HSE06 run on hexagonal TiSn (P6₃/mmc) finished: ΔH_f = -0.15 eV/atom
r²SCAN run on tetragonal La₃LuAg₄O₄ (I4mm) finished: ΔH_f = -2.12 eV/atom
r²SCAN run on rhombohedral MgZn₂Be₃As₃H₃ (R3) finished: ΔH_f = -0.01 eV/atom
HSE06 run on tetragonal NbMoSi₄ (P4/mmm) finished: ΔH_f = -0.52 eV/atom